Relaxed structures from a DFT study of N on O's site near the interface of amorphous HfO2 on amorphous In3GaZn2O8

They can include metastable forms and reference structures, such as a clean host or a free molecule. Learned potentials proposed many of the starting structures, and made any amorphous part.

A periodic cell (Ga10Hf40In30NO159Zn20, charge +1), relaxed in r2SCAN:
260
Lattice="11 0 0 0 11 0 0 0 26.6804" pbc="T T T"
O 4.344 5.719 0.336
In 1.716 9.246 0.281
O 5.052 0.008 0.522
Ga 0.836 4.077 0.75
O 3.465 8.246 0.725
O 10.502 5.384 0.917
In 9.62 1.833 0.954
Zn 5.031 1.885 1.063
O 0.404 7.77 1.134
O 6.976 5.303 1.426
Zn 6.896 7.396 1.435
O 7.419 9.633 1.474
O 8.849 7.333 1.588
In 9.605 9.39 1.803
O 0.558 2.611 1.919
O 0.687 10.198 1.919
In 1.845 0.944 2.01
O 1.922 5.032 2.013
In 4.829 9.496 1.952
In 3.637 6.488 2.106
Zn 7.2 0.428 2.196
In 8.86 5.256 2.32
O 3.53 2.171 2.379
Ga 0.716 6.446 2.419
O 9.215 0.408 2.482
O 6.374 2.273 2.503
Zn 5.902 4.126 2.465
O 9.105 3.192 2.75
O 5.361 7.602 2.76
O 3.105 10.402 2.951
Zn 2.992 3.775 3.324
O 2.106 7.323 3.309
O 4.56 5.008 3.484
O 5.773 10.713 3.494
O 10.489 5.892 3.674
In 1.527 9.232 3.74
Zn 4.257 0.889 3.763
Zn 7.717 2.392 3.942
O 10.25 9.086 3.896
In 10.948 3.403 3.96
O 7.85 5.615 4.201
O 0.651 1.296 4.258
In 9.922 0.129 4.529
In 5.738 6.572 4.649
In 9.221 7.363 4.667
O 1.819 3.875 4.846
O 7.976 0.68 4.939
O 7.256 8.064 4.884
In 6.618 9.93 5.253
O 3.455 1.431 5.378
O 7.004 3.063 5.647
O 9.745 3.65 5.628
O 3.842 6.904 5.737
Ga 8.03 4.63 5.797
O 1.809 9.176 5.804
In 1.488 1.377 6.222
In 2.609 5.256 6.207
O 6.246 5.439 6.319
O 4.71 9.712 6.288
O 10.638 0.136 6.54
O 9.842 8.044 6.525
Ga 3.347 8.458 6.568
Ga 4.181 0.434 6.741
Zn 5.428 3.561 6.79
In 7.537 1.41 6.96
Zn 0.259 9.274 6.965
O 7.433 10.319 7.134
O 8.751 5.424 7.331
O 5.468 1.563 7.371
O 0.964 5.601 7.37
O 3.794 4.202 7.504
In 10.505 4.067 7.613
O 2.654 0.337 7.719
Ga 9.083 7.144 7.887
O 0.763 2.346 7.978
O 8.976 2.342 8.069
Zn 6.411 6 8.106
O 2.889 8.137 8.384
In 10.19 0.643 8.587
O 7.472 7.583 8.721
O 6.374 4.036 8.846
Zn 1.308 6.677 8.929
O 0.449 9.858 8.881
In 6.909 9.703 8.999
O 10.354 7.159 9.222
Zn 5.207 1.266 9.353
In 2.542 10.058 9.386
O 7.051 0.883 9.561
Zn 1.813 2.236 9.584
In 4.351 4.41 9.55
O 10.023 4.456 9.649
O 4.715 10.319 9.635
O 5.269 6.415 9.699
O 9.023 10.067 9.749
In 8.131 3.436 9.766
O 3.826 2.43 9.906
O 2.639 5.598 10.107
Ga 10.485 8.837 10.25
In 3.616 7.44 10.428
O 10.246 1.477 10.558
O 2.106 0.546 10.75
Ga 9.816 5.954 10.739
O 1.306 7.88 10.691
In 6.947 7.074 10.928
O 6.576 9.143 11.076
N 9.076 2.192 11.245
In 8.083 0.304 11.257
O 8.023 5.263 11.259
O 9.1 7.671 11.3
O 1.453 2.991 11.387
Ga 5.028 10.063 11.609
O 3.436 9.066 11.697
Zn 0.539 0.46 11.825
In 3.494 1.907 11.963
In 2.041 4.87 12.008
O 10.827 9.652 12.023
O 4.028 4.052 12.063
O 5.429 0.833 12.224
O 10.905 5.394 12.178
In 10.495 3.25 12.438
O 5.339 6.765 12.438
In 1.451 8.363 12.754
In 9.171 8.697 13.117
O 8.004 10.476 13.13
Ga 5.004 5.103 13.174
Zn 8.009 5.246 13.235
O 10.807 1.358 13.343
O 2.208 6.424 13.476
O 2.692 0.956 13.637
O 6.5 4.187 13.724
O 5.24 9.765 13.668
O 7.762 7.274 13.899
Zn 5.885 7.918 13.94
O 1.129 3.804 13.961
O 10.745 7.621 13.968
Hf 6.362 0.352 14.263
O 9.461 4.448 14.26
Hf 0.207 5.703 14.411
Zn 3.446 10.306 14.398
O 2.322 8.728 14.705
Hf 1.262 1.9 14.8
Zn 9.828 0.602 14.896
O 4.367 5.29 14.937
O 5.275 1.951 15.069
O 8.072 0.392 15.443
Hf 3.179 6.946 15.393
O 0.559 10.888 15.457
Hf 5.896 3.913 15.714
Zn 8.377 6.789 15.663
O 4.967 7.934 15.667
O 10.502 2.335 15.799
O 1.59 5.818 15.99
O 2.546 2.456 16.248
O 10.069 5.946 16.187
O 5.799 10.742 16.16
O 7.575 2.823 16.335
O 3.128 10.774 16.326
Hf 9.359 3.86 16.394
O 7 5.48 16.356
Hf 1.449 9.694 16.747
Hf 4.382 1.269 16.839
O 7.695 8.02 16.992
Hf 5.827 8.935 17.209
O 4.79 3.427 17.328
O 2.561 7.833 17.324
Hf 7.827 0.963 17.36
O 10.83 8.28 17.408
O 0.155 4.133 17.63
Hf 0.689 6.431 17.746
O 9.517 10.711 17.677
Hf 2.027 3.345 17.946
O 8.672 4.659 18.169
O 5.973 1.281 18.305
O 9.244 2.088 18.309
Hf 7.107 6.001 18.35
O 5.353 7.38 18.431
Hf 9.068 8.837 18.354
O 4.519 9.886 18.544
O 7.246 10.039 18.518
O 1.327 10.657 18.515
O 3.4 1.925 18.682
O 2.221 5.181 18.777
O 0.916 2.131 19.127
Hf 10.509 0.574 19.267
O 6.03 4.823 19.382
Hf 3.646 8.138 19.401
Hf 5.276 3.008 19.45
Hf 10.055 3.689 19.455
O 10.693 5.877 19.531
O 8.364 7.198 19.47
O 1.508 7.707 19.742
O 10.034 9.497 20.014
Hf 5.926 10.694 20.048
Hf 2.536 0.675 20.09
O 6.858 2.425 20.504
O 4.544 1.034 20.725
O 9.851 1.949 20.739
O 8.704 4.521 20.717
Hf 1.543 5.777 20.692
O 3.646 6.578 20.688
O 2.748 9.701 20.745
O 5.117 9.032 20.929
O 0.672 0.184 21.025
O 4.319 3.689 21.146
O 0.502 3.995 21.05
Hf 9.303 6.358 21.156
Hf 0.731 9.078 21.208
O 7.366 10.662 21.385
O 2.325 1.932 21.71
O 0.116 6.983 21.898
Hf 7.509 3.475 22.002
Hf 0.348 2.142 22.105
O 8.036 7.619 22.092
Hf 4.421 5.485 22.239
O 6.431 5.193 22.401
O 2.276 5.635 22.569
Hf 3.925 9.129 22.607
Hf 4.167 2.144 22.66
Hf 8.224 9.531 22.676
O 1.979 8.56 22.832
O 10.237 9.404 22.805
O 4.204 0.03 23.118
O 8.878 5.368 23.08
O 6.203 2.353 23.254
O 8.9 2.614 23.296
O 4.822 7.36 23.29
O 4.043 4.042 23.63
O 0.617 0.669 23.739
O 0.45 3.249 23.827
Hf 7.269 6.584 23.811
Hf 1.358 6.871 23.853
O 7.287 8.643 24.271
O 8.62 10.921 24.269
O 3.22 1.832 24.566
Hf 9.733 4.201 24.554
Hf 7.521 1.704 24.698
Hf 10.515 10.247 24.705
O 6.135 0.18 24.932
O 10.938 5.904 24.919
O 3.756 9.189 24.859
O 5.764 5.783 25.004
O 2.807 6.294 25.07
O 0.592 8.5 25.25
Hf 4.126 0.112 25.269
Hf 1.183 1.886 25.288
O 8.062 3.499 25.518
O 8.41 6.252 25.497
Hf 3.866 4.297 25.601
Hf 4.492 7.368 25.595
Hf 7.286 9.875 26.076
O 10.84 0.564 26.215
O 10.61 3.118 26.203
O 9.295 9.142 26.222
O 5.313 3.123 26.318
O 2.179 3.499 26.302
Zn 6.764 4.677 26.307
Hf 10.031 7.108 26.364
O 2.378 0.298 26.513
O 6.038 8.284 26.56
O 7.915 0.952 26.667

A periodic cell (Ga10Hf40In30NO159Zn20, charge +1), relaxed in r2SCAN:
260
Lattice="11 0 0 0 11 0 0 0 26.6804" pbc="T T T"
O 4.346 5.738 0.335
In 1.717 9.247 0.268
O 5.059 0.016 0.518
Ga 0.838 4.081 0.748
O 3.469 8.259 0.726
O 10.503 5.389 0.921
In 9.63 1.833 0.958
Zn 5.047 1.882 1.081
O 0.398 7.783 1.135
O 7 5.305 1.432
Zn 6.902 7.394 1.43
O 7.412 9.647 1.478
O 8.848 7.338 1.599
In 9.607 9.388 1.795
O 0.574 2.611 1.921
O 0.688 10.216 1.903
In 1.875 0.953 1.971
O 1.936 5.051 1.99
In 4.85 9.505 1.952
In 3.648 6.507 2.112
Zn 7.204 0.433 2.225
In 8.875 5.255 2.348
O 3.556 2.165 2.414
Zn 5.907 4.123 2.441
Ga 0.723 6.451 2.414
O 9.215 0.405 2.48
O 6.41 2.28 2.511
O 9.13 3.193 2.787
O 5.377 7.61 2.762
O 3.115 10.411 2.931
Zn 3.013 3.798 3.299
O 2.105 7.338 3.305
O 4.591 5.018 3.476
O 5.776 10.72 3.516
O 10.498 5.912 3.675
In 1.522 9.251 3.703
Zn 4.232 0.862 3.818
O 10.25 9.09 3.895
Zn 7.717 2.424 3.975
In 10.981 3.389 3.99
O 0.659 1.282 4.271
O 7.88 5.609 4.259
In 9.919 0.127 4.515
In 5.762 6.569 4.657
In 9.227 7.374 4.667
O 1.845 3.943 4.801
O 7.267 8.082 4.882
O 7.984 0.695 4.955
In 6.616 9.94 5.288
O 3.472 1.364 5.466
O 7.054 3.087 5.712
O 9.796 3.667 5.668
O 3.838 6.918 5.679
O 1.831 9.315 5.762
Ga 8.092 4.642 5.871
In 1.51 1.167 6.222
In 2.612 5.272 6.207
O 4.719 9.727 6.311
O 6.293 5.496 6.378
O 10.624 0.05 6.529
Ga 3.339 8.477 6.516
O 9.896 7.922 6.554
Ga 4.23 0.429 6.87
Zn 5.494 3.596 6.859
In 7.609 1.394 6.987
Zn 0.294 9.184 6.971
O 7.436 10.317 7.174
O 5.534 1.589 7.413
O 3.822 4.233 7.502
O 8.793 5.309 7.482
O 1.029 5.54 7.481
In 10.587 3.998 7.668
O 2.713 0.334 7.886
O 0.819 2.254 7.935
Ga 9.134 7.059 7.946
O 9.048 2.325 8.119
Zn 6.351 6.083 8.173
O 2.84 8.098 8.26
In 10.303 0.585 8.579
O 6.324 4.072 8.803
O 7.532 7.561 8.766
O 0.499 9.784 8.856
Zn 1.471 6.738 8.973
In 7.003 9.702 9.082
Zn 2.129 1.941 9.333
O 10.415 7.046 9.281
Zn 5.376 1.294 9.415
In 2.637 9.813 9.501
O 7.22 0.966 9.591
In 4.311 4.461 9.56
O 4.872 10.364 9.608
In 8.039 3.421 9.713
O 9.07 10.02 9.748
O 10.088 4.29 9.789
O 5.291 6.422 9.834
O 3.967 2.437 9.885
O 2.659 5.657 10.238
Ga 10.526 8.812 10.255
O 10.369 1.219 10.569
O 2.251 0.463 10.729
O 1.332 8.012 10.696
Ga 9.842 5.936 10.79
In 7.028 7.084 11.012
In 3.776 7.211 11.091
O 6.619 9.109 11.143
In 8.423 0.524 11.243
O 1.641 2.973 11.194
O 8.041 5.274 11.222
O 9.171 7.668 11.343
In 10.605 3.072 11.608
O 3.508 9.152 11.647
Ga 5.118 10.123 11.575
N 8.454 2.674 11.697
Zn 0.734 0.411 11.869
In 3.556 1.92 11.93
O 4.077 4.071 12.077
In 2.053 4.8 12.117
O 10.833 9.694 12.086
O 5.432 0.889 12.211
O 10.9 5.266 12.189
O 5.407 6.773 12.532
In 1.386 8.358 12.782
Zn 8.11 4.168 12.906
In 9.169 8.788 13.131
O 8.069 10.654 13.06
O 10.803 1.53 13.175
Ga 5.022 5.101 13.239
O 2.598 6.591 13.206
O 2.603 0.983 13.554
O 5.219 9.857 13.676
O 6.444 4.089 13.769
O 10.748 7.511 13.885
O 1.245 3.921 13.957
Zn 5.89 8.049 13.991
O 7.739 7.671 14.052
Hf 6.375 0.42 14.227
Zn 3.396 10.364 14.344
O 9.233 4.564 14.403
Hf 0.01 5.596 14.395
Zn 9.786 0.729 14.69
Hf 1.218 2.026 14.707
O 2.258 8.771 14.689
O 4.355 5.293 14.976
O 5.208 1.935 15.082
Hf 3.157 6.99 15.347
O 8.092 0.437 15.404
O 0.498 10.957 15.375
Zn 8.299 6.726 15.577
O 10.444 2.433 15.666
O 4.914 7.977 15.673
Hf 5.832 3.895 15.764
O 1.511 5.909 15.85
O 2.478 2.405 16.231
O 10.008 5.954 16.248
O 5.865 10.77 16.177
O 3.12 10.743 16.286
O 7.496 2.802 16.369
O 6.975 5.444 16.376
Hf 9.258 3.874 16.451
Hf 1.377 9.739 16.674
Hf 4.359 1.214 16.855
O 7.653 7.951 17.043
Hf 5.823 8.943 17.209
Hf 7.803 0.924 17.331
O 4.692 3.41 17.341
O 2.516 7.841 17.287
O 10.813 8.299 17.37
O 0.146 4.116 17.594
Hf 0.67 6.438 17.676
O 9.494 10.694 17.664
Hf 2.026 3.329 17.926
O 9.258 2.095 18.239
O 8.634 4.659 18.226
O 5.959 1.279 18.32
Hf 7.08 6.031 18.35
Hf 9.053 8.816 18.338
O 5.317 7.394 18.428
O 4.501 9.912 18.522
O 7.237 10.031 18.523
O 1.304 10.677 18.47
O 3.377 1.892 18.674
O 2.2 5.192 18.724
O 0.907 2.14 19.127
Hf 10.499 0.569 19.235
Hf 10.062 3.687 19.445
O 5.989 4.826 19.351
Hf 3.609 8.155 19.372
Hf 5.254 3.005 19.451
O 10.689 5.878 19.504
O 8.351 7.196 19.49
O 1.491 7.722 19.731
O 10.024 9.49 19.997
Hf 5.915 10.706 20.045
Hf 2.516 0.676 20.09
O 6.842 2.445 20.508
O 4.53 1.043 20.728
O 9.836 1.946 20.707
O 8.728 4.506 20.742
Hf 1.535 5.786 20.652
O 3.628 6.589 20.662
O 2.728 9.707 20.732
O 5.096 9.045 20.913
O 0.65 0.185 21.006
O 0.502 3.996 21.038
O 4.291 3.694 21.139
Hf 9.299 6.356 21.146
Hf 0.712 9.078 21.197
O 7.35 10.669 21.389
O 2.308 1.926 21.715
O 0.109 6.985 21.883
Hf 7.499 3.486 22.004
Hf 0.327 2.143 22.087
O 8.035 7.619 22.096
Hf 4.404 5.495 22.219
O 6.417 5.204 22.388
O 2.265 5.64 22.544
Hf 3.915 9.133 22.594
Hf 4.157 2.151 22.655
Hf 8.214 9.532 22.672
O 1.97 8.563 22.824
O 10.228 9.406 22.799
O 4.199 0.033 23.115
O 8.863 5.371 23.09
O 6.196 2.36 23.259
O 8.904 2.611 23.284
O 4.811 7.366 23.278
O 4.04 4.054 23.626
O 0.609 0.673 23.728
O 0.444 3.252 23.816
Hf 7.262 6.589 23.806
Hf 1.355 6.869 23.835
O 7.275 8.649 24.27
O 8.618 10.92 24.266
Hf 9.732 4.203 24.546
O 3.219 1.838 24.561
Hf 7.526 1.706 24.688
Hf 10.513 10.25 24.697
O 6.136 0.188 24.928
O 10.934 5.907 24.913
O 3.75 9.196 24.858
O 5.76 5.79 25.003
O 2.806 6.301 25.059
O 0.587 8.501 25.244
Hf 4.128 0.117 25.262
Hf 1.179 1.895 25.272
O 8.056 3.506 25.504
O 8.401 6.267 25.503
Hf 3.868 4.311 25.599
Hf 4.489 7.378 25.594
Hf 7.285 9.884 26.074
O 10.843 0.57 26.205
O 10.608 3.124 26.203
O 9.291 9.146 26.224
O 2.178 3.504 26.294
Zn 6.773 4.692 26.306
O 5.305 3.146 26.352
Hf 10.029 7.107 26.361
O 2.382 0.306 26.508
O 6.04 8.291 26.564
O 7.923 0.96 26.661

A periodic cell (Ga10Hf40In30NO159Zn20, charge +4, net moment 1 μB), relaxed in r2SCAN:
260
Lattice="11 0 0 0 11 0 0 0 26.6804" pbc="T T T"
O 4.349 5.725 0.337
In 1.718 9.228 0.256
O 5.07 10.975 0.501
Ga 0.823 4.059 0.737
O 3.466 8.243 0.739
In 9.615 1.805 0.925
O 10.498 5.371 0.903
Zn 5.057 1.837 1.06
O 0.403 7.76 1.134
O 6.995 5.274 1.423
Zn 6.899 7.363 1.406
O 7.398 9.64 1.485
O 8.845 7.322 1.611
In 9.608 9.373 1.768
O 0.579 2.588 1.91
O 0.693 10.195 1.899
In 1.884 0.932 1.952
O 1.941 5.038 1.963
In 4.867 9.488 1.961
In 3.645 6.499 2.112
Zn 7.2 0.39 2.295
In 8.874 5.231 2.318
O 9.224 0.386 2.443
O 3.571 2.129 2.418
Zn 5.865 4.099 2.402
Ga 0.727 6.425 2.408
O 6.405 2.255 2.476
O 9.152 3.182 2.78
O 5.389 7.586 2.758
O 3.123 10.389 2.931
Zn 3.007 3.777 3.241
O 2.102 7.289 3.355
O 4.589 5.007 3.494
O 5.765 10.679 3.577
O 10.499 5.869 3.659
In 1.537 9.222 3.678
Zn 4.223 0.839 3.834
Zn 7.709 2.459 3.897
O 10.269 9.077 3.893
In 10.995 3.369 3.968
O 0.675 1.27 4.277
O 7.897 5.611 4.256
In 9.94 0.123 4.451
In 5.796 6.559 4.622
In 9.229 7.367 4.596
O 1.851 3.945 4.755
O 7.988 0.683 4.852
O 7.285 8.072 4.94
In 6.64 9.925 5.345
O 3.476 1.271 5.516
O 7.059 3.144 5.626
O 9.807 3.655 5.687
O 3.901 6.96 5.722
O 1.836 9.381 5.772
Ga 8.125 4.652 5.856
In 2.641 5.304 6.082
In 1.532 0.977 6.207
O 6.369 5.545 6.409
O 10.575 0.024 6.515
O 9.933 7.772 6.52
Ga 3.337 8.512 6.531
O 4.801 9.678 6.466
In 7.685 1.436 6.786
Zn 5.492 3.614 6.802
Ga 4.292 0.405 6.93
Zn 0.215 9.152 6.9
O 7.596 10.37 7.209
O 5.636 1.571 7.281
O 3.848 4.325 7.432
O 1.067 5.516 7.406
In 10.739 3.933 7.584
O 8.811 5.169 7.605
O 0.829 2.161 7.897
Ga 9.191 6.97 7.941
O 2.782 0.249 7.955
Zn 6.086 6.451 7.985
O 8.916 2.243 8.198
O 2.821 8.093 8.273
In 10.264 0.595 8.579
O 7.597 7.533 8.733
O 6.199 3.704 8.85
O 0.388 9.738 8.813
Zn 1.505 6.7 8.879
In 7.206 9.656 9.108
Zn 5.635 1.777 9.262
Zn 2.166 1.888 9.283
In 8.145 3.895 9.328
O 10.49 7.026 9.281
In 4.224 4.5 9.498
In 2.458 9.777 9.523
O 5.306 6.383 9.728
O 3.945 2.48 9.821
O 10.177 4.276 9.803
O 5.721 10.968 9.757
O 9.074 10.176 9.92
O 2.634 5.75 10.258
Ga 10.503 8.823 10.279
O 10.458 1.35 10.491
O 2.301 0.484 10.699
Ga 9.935 5.963 10.805
O 1.307 8.196 10.816
O 7.432 2.437 10.987
In 7.016 6.987 10.977
In 3.804 7.278 11.059
O 6.661 8.969 11.108
O 1.763 3.031 11.208
O 8.117 5.217 11.165
O 3.794 9.284 11.178
O 9.224 7.666 11.319
Ga 5.366 10.259 11.506
In 10.75 3.103 11.552
In 9.193 0.366 11.786
In 3.61 1.946 11.87
N 8.11 2.44 12.031
Zn 1.013 0.398 12.062
O 4.126 4.09 12.062
In 2.125 4.829 12.175
O 10.918 5.249 12.209
O 10.715 9.804 12.184
O 5.423 0.978 12.368
O 5.368 6.753 12.469
In 1.239 8.342 12.881
Zn 8.068 4.368 12.981
O 10.726 1.566 13.062
O 7.949 10.478 13.135
O 2.575 6.641 13.192
In 9.03 8.637 13.178
Ga 5.02 5.111 13.258
O 2.52 0.913 13.466
O 5.205 9.837 13.612
O 6.449 4.195 13.89
O 10.644 7.47 13.922
O 1.217 3.901 13.984
O 7.647 7.384 13.98
Zn 5.857 8.042 13.954
Hf 6.333 0.457 14.227
Zn 3.406 10.346 14.301
O 9.306 4.394 14.411
Hf 10.979 5.551 14.429
Hf 1.118 1.98 14.65
O 2.255 8.759 14.656
O 4.261 5.297 14.958
O 5.191 1.994 15.151
Hf 3.134 6.991 15.347
O 0.576 10.827 15.311
O 8.02 0.71 15.401
Zn 9.835 0.389 15.505
Zn 8.187 6.688 15.66
O 4.88 7.995 15.658
O 10.482 2.277 15.772
Hf 5.726 3.963 15.849
O 1.449 5.936 15.847
O 2.412 2.312 16.178
O 3.15 10.674 16.246
O 5.841 10.789 16.157
O 9.907 5.892 16.276
Hf 9.31 3.754 16.424
O 7.419 2.962 16.533
O 6.762 5.573 16.477
Hf 1.438 9.672 16.726
Hf 4.262 1.223 16.836
O 7.593 8.069 16.987
Hf 5.742 9.016 17.184
O 2.496 7.848 17.272
Hf 7.669 1.011 17.372
O 4.47 3.504 17.371
O 10.775 8.298 17.359
O 9.453 10.758 17.547
O 0.134 4.121 17.57
Hf 0.639 6.429 17.702
Hf 2.055 3.332 17.865
O 9.192 2.153 18.238
O 8.645 4.736 18.184
O 5.846 1.323 18.284
Hf 9.013 8.851 18.304
Hf 6.903 6.176 18.393
O 1.277 10.684 18.448
O 5.281 7.441 18.454
O 4.451 9.934 18.53
O 7.203 10.112 18.527
O 3.315 1.868 18.662
O 2.154 5.198 18.711
O 0.874 2.164 19.087
Hf 10.474 0.588 19.219
O 6.042 4.771 19.325
O 8.345 7.22 19.434
Hf 3.567 8.185 19.436
Hf 5.174 2.995 19.472
Hf 10.139 3.676 19.476
O 10.643 5.85 19.482
O 1.454 7.715 19.71
O 9.986 9.555 19.933
Hf 2.477 0.683 20.109
Hf 5.872 10.718 20.076
O 6.787 2.397 20.475
O 4.481 1.06 20.725
O 9.825 1.943 20.686
O 8.693 4.471 20.671
Hf 1.522 5.784 20.664
O 3.607 6.582 20.663
O 2.675 9.709 20.736
O 5.041 9.048 20.911
O 0.607 0.186 20.985
O 4.249 3.709 21.135
O 0.488 3.991 21.05
Hf 9.26 6.326 21.142
Hf 0.659 9.075 21.2
O 7.293 10.656 21.417
O 2.265 1.925 21.725
O 0.073 6.97 21.842
Hf 7.477 3.453 21.968
Hf 0.283 2.111 22.124
O 7.999 7.597 22.063
Hf 4.386 5.499 22.256
O 6.402 5.181 22.363
O 2.242 5.635 22.545
Hf 3.871 9.127 22.623
Hf 4.125 2.151 22.67
Hf 8.178 9.507 22.676
O 1.926 8.553 22.81
O 10.2 9.385 22.771
O 8.856 5.346 23.044
O 4.167 0.027 23.109
O 6.176 2.344 23.225
O 8.902 2.591 23.24
O 4.782 7.363 23.273
O 4.022 4.045 23.634
O 0.588 0.652 23.716
O 0.434 3.237 23.821
Hf 7.255 6.562 23.802
Hf 1.344 6.856 23.854
O 8.609 10.895 24.246
O 7.267 8.614 24.269
Hf 9.712 4.191 24.535
O 3.204 1.825 24.563
Hf 7.516 1.678 24.655
Hf 10.494 10.224 24.692
O 6.121 0.167 24.901
O 10.921 5.887 24.9
O 3.721 9.181 24.858
O 5.748 5.779 24.987
O 2.793 6.289 25.067
O 0.569 8.476 25.241
Hf 4.118 0.104 25.259
Hf 1.167 1.874 25.272
O 8.028 3.486 25.457
O 8.409 6.222 25.48
Hf 3.846 4.297 25.611
Hf 4.485 7.365 25.603
Hf 7.265 9.883 26.084
O 10.84 0.536 26.194
O 10.584 3.102 26.192
O 9.274 9.123 26.22
O 2.161 3.478 26.29
Zn 6.755 4.66 26.292
O 5.283 3.137 26.361
Hf 10.026 7.086 26.356
O 2.38 0.291 26.507
O 7.918 0.944 26.617
O 6.034 8.273 26.562
